Computed values

Ga₆N₄PAs (space group P3m1, #156)
functional: GGA-PBEsol
heat of formation: -0.27 eV/atom

Ir₂Pt₇ (space group P3̄1m, #162)
functional: MACE-MPA-0 (machine-learned potential)
heat of formation: 0.04 eV/atom

La₂CoO₄ (space group Cmce, #64)
functional: GGA-PBEsol
heat of formation: -2.73 eV/atom

Li₂SiSO₆ (space group R3, #146)
functional: RPA@r2SCAN
heat of formation: -1.99 eV/atom

RuPd₄PtSi₃ (space group Amm2, #38)
functional: MACE-MPA-0 (machine-learned potential)
heat of formation: -0.61 eV/atom

Mo₃S₂Se₄ (space group Cm, #8)
functional: rev-vdW-DF2
heat of formation: -0.80 eV/atom

HfSn₂S₄Se₂ (space group P3̄m1, #164)
functional: TM
remark: doubtful: it includes the strain energy of another functional's geometry
heat of formation: -0.89 eV/atom

Zr₂Ti₄FeAs₂ (space group Amm2, #38)
functional: SevenNet-0 (machine-learned potential)
heat of formation: -0.62 eV/atom